Relaxed structures from a DFT study of Te on Si's site at the 90° Shockley partial in Si (Fd-3m)

They can include metastable forms and reference structures, such as a clean host or a free molecule. Learned potentials proposed many of the starting structures, and made any amorphous part.

The defect in the dipole's cell (Si575Te), relaxed in r2SCAN:
576
Lattice="18.8433 -18.9121 -0.0004 21.0148 18.9121 -0.0003 0 0 15.3992" pbc="T T T"
Si 16.461 -12.99 0.037
Si 23.085 -12.993 0.041
Si 18.675 -12.203 0.032
Si 25.257 -12.16 0.037
Si 11.93 -9.851 0.025
Si 7.476 -6.657 0.047
Si 9.706 -5.789 0.042
Si 30.714 5.796 0.04
Si 32.951 6.661 0.039
Si 26.254 9.055 0.001
Si 28.493 9.856 0.029
Si 15.165 12.181 0.04
Si 21.757 12.21 0.035
Si 17.348 12.988 0.043
Si 23.972 12.997 0.043
Si 21.013 -16.153 0.091
Si 16.562 -15.351 0.069
Si 9.697 -3.373 0.064
Si 5.072 -2.749 0.101
Si 35.362 2.757 0.082
Si 8.65 2.899 0.126
Si 30.696 3.374 0.072
Si 4.345 3.567 0.095
Si 17.26 15.336 0.097
Si 23.877 15.357 0.083
Si 19.432 16.156 0.088
Si 31.722 -2.853 0.16
Si 37.986 -0.395 0.164
Si 2.495 0.403 0.178
Si 35.736 0.401 0.21
Si 4.749 -0.392 0.25
Si 9.096 0.621 0.527
Si 31.005 -0.64 0.611
Si 11.363 0.631 1.423
Si 28.855 -0.658 1.594
Si 15.74 -0.395 1.694
Si 24.622 0.407 1.747
Si 26.369 -3.63 1.834
Si 13.147 -3.474 1.822
Si 19.89 -3.543 1.836
Si 28.566 -2.951 1.827
Si 15.446 -2.741 1.821
Si 22.123 -2.738 1.834
Si 22.376 -0.385 1.786
Si 17.999 0.396 1.763
Si 18.281 2.745 1.821
Si 24.953 2.749 1.842
Si 11.778 2.913 1.784
Si 20.517 3.549 1.837
Si 27.254 3.484 1.849
Si 13.991 3.599 1.805
Si 14.054 5.937 1.846
Si 21.938 -9.854 1.919
Si 15.294 -9.841 1.923
Si 28.519 -9.797 1.872
Si 17.525 -9.056 1.914
Si 24.131 -9.053 1.912
Si 30.732 -6.79 1.876
Si 17.555 -6.693 1.876
Si 24.139 -6.715 1.877
Si 26.338 -5.957 1.861
Si 13.084 -5.855 1.876
Si 19.787 -5.902 1.872
Si 20.629 5.908 1.872
Si 27.33 5.862 1.89
Si 16.258 6.709 1.868
Si 22.862 6.699 1.882
Si 9.687 6.8 1.863
Si 16.279 9.054 1.908
Si 22.898 9.062 1.918
Si 11.903 9.808 1.875
Si 18.479 9.85 1.919
Si 25.13 9.846 1.93
Si 17.698 -16.146 2.006
Si 19.894 -15.353 2.006
Si 13.092 -13.021 1.967
Si 19.787 -12.998 1.964
Si 15.319 -12.212 1.955
Si 21.983 -12.205 1.96
Si 10.813 -9.028 1.952
Si 10.827 -6.623 1.955
Si 32.908 -5.975 1.97
Si 6.32 -5.888 1.977
Si 32.842 -3.644 2.037
Si 6.249 -3.515 2.013
Si 34.976 -2.764 2.01
Si 8.469 -2.649 2.024
Si 31.954 2.653 2.01
Si 5.444 2.768 2.03
Si 34.175 3.519 1.997
Si 7.571 3.662 2.038
Si 7.51 5.993 1.968
Si 29.59 6.626 1.958
Si 29.609 9.032 1.954
Si 18.445 12.202 1.962
Si 25.109 12.216 1.963
Si 20.642 13 1.965
Si 20.542 15.356 2.007
Si 22.739 16.15 2.015
Si 1.428 -0.401 2.096
Si 34.564 -0.423 2.111
Si 39.038 0.408 2.088
Si 5.815 0.422 2.199
Si 32.26 0.303 2.322
Si 8.094 -0.311 2.385
Si 12.376 -0.304 3.418
Si 27.94 0.314 3.541
Si 14.667 0.407 3.594
Si 12.025 -2.646 3.738
Si 19.065 -0.399 3.701
Si 25.677 -0.401 3.657
Si 21.313 0.409 3.715
Si 14.996 2.751 3.722
Si 17.217 3.541 3.749
Si 10.776 3.76 3.734
Si 18.635 -9.845 3.845
Si 25.223 -9.827 3.842
Si 14.167 -9.051 3.843
Si 20.849 -9.053 3.839
Si 27.42 -9.052 3.801
Si 14.195 -6.67 3.805
Si 20.875 -6.695 3.803
Si 27.417 -6.734 3.787
Si 29.636 -6.056 3.79
Si 16.449 -5.904 3.796
Si 23.087 -5.893 3.798
Si 29.632 -3.753 3.759
Si 16.546 -3.54 3.754
Si 23.179 -3.537 3.767
Si 18.805 -2.752 3.758
Si 25.395 -2.751 3.753
Si 28.373 2.651 3.764
Si 21.598 2.759 3.762
Si 23.858 3.549 3.77
Si 17.322 5.898 3.789
Si 23.966 5.911 3.805
Si 10.781 6.065 3.776
Si 13 6.742 3.777
Si 19.538 6.697 3.801
Si 26.221 6.677 3.818
Si 13.002 9.061 3.8
Si 19.572 9.055 3.838
Si 15.197 9.839 3.839
Si 21.787 9.849 3.847
Si 21.013 -16.154 3.939
Si 16.554 -15.354 3.922
Si 16.456 -12.993 3.886
Si 23.085 -12.994 3.891
Si 18.671 -12.206 3.882
Si 25.257 -12.16 3.887
Si 11.928 -9.854 3.874
Si 7.477 -6.657 3.896
Si 9.707 -5.789 3.891
Si 9.698 -3.373 3.912
Si 5.073 -2.749 3.95
Si 35.355 2.753 3.929
Si 30.717 3.369 3.902
Si 4.345 3.567 3.944
Si 30.713 5.787 3.89
Si 32.945 6.657 3.888
Si 26.254 9.056 3.851
Si 28.494 9.856 3.878
Si 15.164 12.173 3.886
Si 21.757 12.209 3.884
Si 17.338 13.003 3.885
Si 23.973 12.996 3.893
Si 17.238 15.356 3.928
Si 23.878 15.356 3.932
Si 19.417 16.16 3.932
Si 31.759 -2.874 3.972
Si 37.929 -0.396 3.996
Si 2.498 0.403 4.025
Si 35.655 0.391 4.021
Si 8.651 2.898 3.975
Si 4.752 -0.393 4.099
Si 31.306 -0.594 4.356
Si 9.1 0.621 4.375
Si 29.051 -0.617 5.336
Si 11.364 0.631 5.271
Si 15.737 -0.395 5.547
Si 22.385 -0.387 5.639
Si 17.996 0.397 5.619
Si 24.638 0.405 5.601
Si 11.778 2.913 5.634
Si 28.521 -9.797 5.722
Si 30.735 -6.787 5.723
Si 17.555 -6.693 5.727
Si 24.16 -6.695 5.726
Si 13.084 -5.855 5.726
Si 19.786 -5.902 5.724
Si 26.365 -5.926 5.709
Si 26.423 -3.589 5.678
Si 13.147 -3.474 5.672
Si 19.889 -3.543 5.689
Si 28.638 -2.902 5.664
Si 15.445 -2.741 5.672
Si 22.121 -2.738 5.689
Si 18.279 2.747 5.673
Si 24.961 2.749 5.689
Si 20.515 3.549 5.689
Si 27.263 3.484 5.696
Si 13.991 3.599 5.656
Si 14.053 5.938 5.698
Si 20.628 5.907 5.723
Si 27.333 5.863 5.739
Si 16.259 6.706 5.719
Si 22.861 6.7 5.734
Si 9.689 6.8 5.713
Si 11.904 9.81 5.724
Si 13.093 -13.019 5.816
Si 19.79 -12.995 5.812
Si 15.319 -12.211 5.805
Si 21.987 -12.199 5.809
Si 15.294 -9.84 5.773
Si 21.946 -9.845 5.768
Si 17.525 -9.056 5.765
Si 10.814 -9.027 5.8
Si 24.142 -9.038 5.762
Si 10.827 -6.622 5.804
Si 32.912 -5.975 5.817
Si 6.321 -5.887 5.825
Si 34.179 3.521 5.845
Si 7.511 5.993 5.818
Si 29.593 6.627 5.803
Si 16.281 9.05 5.758
Si 29.609 9.032 5.803
Si 22.898 9.062 5.768
Si 25.13 9.846 5.78
Si 18.478 9.854 5.765
Si 18.442 12.208 5.801
Si 25.11 12.216 5.812
Si 20.641 13.002 5.811
Si 20.539 15.358 5.849
Si 17.7 -16.144 5.851
Si 19.897 -15.35 5.854
Si 32.848 -3.642 5.881
Si 6.251 -3.515 5.861
Si 34.983 -2.76 5.864
Si 8.471 -2.649 5.872
Si 1.417 -0.401 5.932
Si 39.02 0.407 5.911
Si 31.958 2.654 5.86
Si 5.446 2.768 5.878
Si 7.573 3.663 5.887
Si 22.737 16.15 5.86
Si 34.62 -0.411 5.996
Si 5.826 0.423 6.043
Si 8.1 -0.311 6.232
Si 32.337 0.316 6.218
Si 12.371 -0.303 7.268
Si 28.056 0.308 7.341
Si 14.662 0.407 7.445
Si 25.753 -0.396 7.484
Si 27.424 -9.045 7.65
Si 27.425 -6.725 7.637
Si 29.644 -6.046 7.639
Si 16.45 -5.902 7.646
Si 23.098 -5.885 7.647
Si 29.648 -3.741 7.611
Si 16.546 -3.539 7.604
Si 23.199 -3.529 7.612
Si 18.805 -2.75 7.609
Si 25.422 -2.739 7.596
Si 12.024 -2.646 7.588
Si 19.071 -0.398 7.552
Si 21.325 0.408 7.567
Si 28.396 2.655 7.609
Si 14.995 2.751 7.573
Si 21.602 2.759 7.611
Si 17.215 3.544 7.601
Si 23.864 3.548 7.618
Si 10.775 3.761 7.585
Si 17.321 5.901 7.641
Si 10.781 6.066 7.627
Si 12.999 6.745 7.628
Si 19.537 6.698 7.649
Si 16.463 -12.987 7.733
Si 23.09 -12.99 7.739
Si 18.678 -12.2 7.731
Si 25.261 -12.155 7.736
Si 11.931 -9.848 7.724
Si 18.641 -9.84 7.694
Si 25.228 -9.822 7.691
Si 14.169 -9.048 7.693
Si 20.855 -9.047 7.688
Si 7.475 -6.654 7.745
Si 14.196 -6.667 7.655
Si 20.884 -6.689 7.652
Si 9.706 -5.788 7.741
Si 30.729 3.382 7.749
Si 30.72 5.798 7.737
Si 23.967 5.91 7.655
Si 26.222 6.676 7.668
Si 32.951 6.666 7.736
Si 13.001 9.065 7.651
Si 19.572 9.055 7.683
Si 26.254 9.056 7.701
Si 15.199 9.839 7.688
Si 21.787 9.85 7.696
Si 28.492 9.861 7.725
Si 15.17 12.172 7.733
Si 21.758 12.209 7.73
Si 17.346 12.999 7.733
Si 23.973 12.996 7.74
Si 21.019 -16.15 7.784
Si 16.566 -15.346 7.769
Si 9.697 -3.372 7.763
Si 31.779 -2.879 7.826
Si 5.075 -2.749 7.796
Si 37.974 -0.393 7.848
Si 35.37 2.758 7.775
Si 8.65 2.899 7.825
Si 4.35 3.57 7.792
Si 17.251 15.351 7.774
Si 23.879 15.355 7.777
Si 19.429 16.16 7.781
Si 4.76 -0.392 7.937
Si 2.511 0.406 7.852
Si 35.72 0.404 7.88
Si 31.349 -0.599 8.238
Si 9.095 0.621 8.227
Si 11.361 0.631 9.123
Si 29.091 -0.605 9.209
Si 15.735 -0.394 9.395
Si 24.69 0.401 9.438
Si 26.436 -3.577 9.529
Si 13.146 -3.472 9.522
Si 19.898 -3.539 9.536
Si 28.655 -2.89 9.516
Si 15.444 -2.74 9.521
Si 22.135 -2.734 9.533
Si 22.42 -0.386 9.48
Si 17.993 0.398 9.464
Si 18.28 2.747 9.522
Si 24.97 2.748 9.535
Si 11.777 2.913 9.485
Si 27.27 3.479 9.54
Si 13.99 3.6 9.506
Si 20.516 3.551 9.537
Si 14.053 5.939 9.548
Si 15.299 -9.833 9.621
Si 21.952 -9.839 9.618
Si 28.522 -9.791 9.573
Si 17.53 -9.051 9.613
Si 10.814 -9.023 9.649
Si 24.148 -9.032 9.612
Si 30.738 -6.775 9.577
Si 17.56 -6.689 9.575
Si 24.168 -6.688 9.576
Si 13.083 -5.853 9.575
Si 19.792 -5.898 9.572
Si 26.373 -5.916 9.558
Si 20.628 5.91 9.572
Si 27.337 5.86 9.587
Si 29.591 6.642 9.643
Si 16.257 6.711 9.571
Si 22.862 6.701 9.583
Si 9.689 6.804 9.564
Si 29.608 9.043 9.65
Si 16.279 9.057 9.612
Si 22.898 9.063 9.618
Si 11.905 9.819 9.575
Si 18.481 9.847 9.612
Si 25.13 9.846 9.63
Si 18.451 12.197 9.645
Si 17.717 -16.137 9.696
Si 19.91 -15.343 9.702
Si 13.102 -13.007 9.662
Si 19.798 -12.988 9.66
Si 15.329 -12.203 9.653
Si 21.994 -12.193 9.658
Si 10.827 -6.619 9.654
Si 32.922 -5.979 9.666
Si 6.32 -5.887 9.676
Si 32.871 -3.65 9.727
Si 6.249 -3.514 9.712
Si 35.005 -2.767 9.71
Si 8.469 -2.649 9.723
Si 39.093 0.421 9.735
Si 31.977 2.669 9.7
Si 5.444 2.77 9.729
Si 34.196 3.535 9.687
Si 7.571 3.664 9.738
Si 7.511 5.996 9.668
Si 25.108 12.217 9.662
Si 20.647 12.999 9.66
Si 20.549 15.354 9.696
Si 22.746 16.149 9.707
Si 1.463 -0.398 9.769
Si 34.679 -0.414 9.828
Si 5.813 0.422 9.895
Si 8.091 -0.311 10.084
Si 32.417 0.345 10.063
Si 12.372 -0.304 11.119
Si 28.087 0.29 11.245
Si 25.769 -0.395 11.348
Si 14.663 0.407 11.294
Si 25.426 -2.735 11.448
Si 12.023 -2.646 11.439
Si 19.073 -0.398 11.391
Si 21.327 0.408 11.399
Si 14.995 2.751 11.422
Si 17.216 3.543 11.449
Si 10.775 3.761 11.435
Si 18.645 -9.836 11.543
Si 25.231 -9.818 11.541
Si 14.172 -9.044 11.542
Si 20.858 -9.044 11.537
Si 27.427 -9.038 11.5
Si 14.197 -6.664 11.504
Si 20.886 -6.686 11.501
Si 27.429 -6.716 11.489
Si 29.649 -6.03 11.494
Si 16.451 -5.9 11.494
Si 23.1 -5.883 11.496
Si 29.655 -3.72 11.474
Si 16.548 -3.538 11.451
Si 23.203 -3.527 11.462
Si 18.807 -2.749 11.454
Si 28.383 2.649 11.462
Si 21.604 2.759 11.457
Si 30.699 3.416 11.548
Si 23.866 3.546 11.464
Si 17.322 5.9 11.489
Si 23.968 5.909 11.502
Si 10.781 6.067 11.476
Si 12.999 6.746 11.477
Si 19.538 6.699 11.5
Si 26.224 6.673 11.516
Si 13.002 9.067 11.5
Si 19.572 9.057 11.537
Si 15.196 9.849 11.545
Si 21.787 9.85 11.547
Si 21.017 -16.15 11.638
Si 16.585 -15.336 11.616
Si 16.473 -12.978 11.581
Si 23.09 -12.988 11.591
Si 18.686 -12.194 11.58
Si 25.261 -12.152 11.587
Si 11.932 -9.842 11.572
Si 7.475 -6.655 11.596
Si 9.705 -5.788 11.592
Si 9.696 -3.372 11.613
Si 5.073 -2.748 11.65
Si 35.85 0.444 11.635
Si 35.391 2.779 11.614
Si 4.349 3.571 11.644
Si 30.717 5.827 11.578
Si 32.957 6.673 11.582
Si 26.255 9.055 11.551
Si 28.493 9.858 11.578
Si 15.166 12.187 11.596
Si 21.758 12.21 11.583
Si 17.355 12.98 11.576
Si 23.973 12.997 11.592
Si 17.271 15.323 11.609
Si 23.878 15.357 11.63
Si 19.44 16.156 11.626
Si 31.803 -2.878 11.667
Si 38.059 -0.388 11.659
Si 2.5 0.405 11.72
Si 8.649 2.899 11.675
Si 4.752 -0.391 11.798
Si 31.289 -0.601 11.963
Si 9.093 0.621 12.077
Si 11.36 0.631 12.973
Si 29.099 -0.576 13.171
Si 15.74 -0.395 13.243
Si 22.396 -0.387 13.32
Si 18 0.397 13.31
Si 24.652 0.4 13.275
Si 11.777 2.912 13.334
Si 28.524 -9.789 13.421
Si 30.741 -6.769 13.428
Si 17.559 -6.688 13.424
Si 24.166 -6.687 13.426
Si 13.084 -5.854 13.425
Si 19.79 -5.898 13.42
Si 26.371 -5.911 13.41
Si 26.436 -3.569 13.383
Si 13.147 -3.473 13.372
Si 19.894 -3.54 13.383
Si 28.655 -2.874 13.382
Si 15.446 -2.741 13.37
Si 22.127 -2.736 13.379
Si 18.282 2.746 13.37
Si 24.964 2.744 13.385
Si 20.518 3.55 13.385
Si 27.265 3.476 13.396
Si 13.99 3.599 13.355
Si 14.053 5.938 13.396
Si 20.629 5.908 13.421
Si 27.335 5.857 13.438
Si 16.258 6.708 13.419
Si 22.862 6.699 13.431
Si 9.69 6.805 13.412
Si 11.909 9.823 13.423
Si 13.112 -12.987 13.513
Si 19.794 -12.991 13.513
Si 15.339 -12.195 13.502
Si 21.99 -12.195 13.509
Si 15.301 -9.828 13.471
Si 21.95 -9.841 13.468
Si 10.814 -9.026 13.501
Si 17.532 -9.049 13.463
Si 24.146 -9.032 13.461
Si 10.827 -6.621 13.504
Si 6.32 -5.887 13.527
Si 32.916 -5.936 13.529
Si 31.947 2.89 13.516
Si 34.225 3.56 13.534
Si 7.512 5.996 13.517
Si 29.592 6.629 13.505
Si 29.609 9.034 13.503
Si 16.28 9.053 13.46
Si 22.898 9.062 13.468
Si 25.13 9.846 13.479
Si 18.48 9.851 13.467
Si 18.447 12.204 13.507
Si 25.108 12.217 13.513
Si 20.644 13.001 13.513
Si 17.708 -16.141 13.553
Si 19.903 -15.347 13.556
Si 32.848 -3.588 13.62
Si 6.248 -3.515 13.563
Si 35.04 -2.818 13.551
Si 8.468 -2.649 13.574
Si 35.011 -0.471 13.577
Si 1.434 -0.398 13.64
Si 39.046 0.412 13.625
Si 5.444 2.77 13.58
Si 7.572 3.664 13.588
Si 20.545 15.357 13.552
Si 22.741 16.152 13.563
Si 5.815 0.423 13.749
Si 8.092 -0.311 13.936
Te 32.554 0.363 13.964
Si 12.374 -0.304 14.967
Si 27.953 0.302 15.086
Si 14.666 0.407 15.143
Si 19.072 -0.399 15.243
Si 25.676 -0.393 15.203
Si 27.418 -9.053 15.349
Si 20.877 -6.693 15.35
Si 27.412 -6.736 15.338
Si 29.63 -6.061 15.345
Si 16.45 -5.902 15.345
Si 23.089 -5.891 15.345
Si 29.618 -3.761 15.327
Si 16.547 -3.539 15.302
Si 23.185 -3.535 15.31
Si 18.807 -2.751 15.304
Si 25.401 -2.743 15.299
Si 12.025 -2.646 15.288
Si 21.323 0.408 15.252
Si 28.364 2.642 15.324
Si 14.996 2.75 15.271
Si 21.602 2.758 15.307
Si 17.218 3.541 15.298
Si 23.863 3.546 15.314
Si 10.775 3.761 15.284
Si 17.323 5.899 15.339
Si 10.781 6.066 15.325
Si 12.999 6.744 15.326
Si 19.538 6.698 15.35
Si 13.001 9.065 15.349
Si 18.638 -9.843 15.394
Si 25.222 -9.828 15.391
Si 20.851 -9.051 15.388
Si 14.169 -9.049 15.393
Si 14.196 -6.668 15.355
Si 23.967 5.908 15.352
Si 26.222 6.674 15.366
Si 19.572 9.056 15.388
Si 15.196 9.845 15.387
Si 21.787 9.85 15.397
